Computed values

According to r2SCAN, a Mo vacancy adjacent to a substitutional O impurity at the S site in 2H-MoS<sub>2</sub> (space group P6<sub>3</sub>/mmc) (2H polytype, at the measured lattice, charge -2, C1 symmetry) (remark: the structure may be metastable in r2SCAN) has a minimum O-Mo bond distance at the defect site of 1.906 Å and a total spin magnetic moment of 0 μB.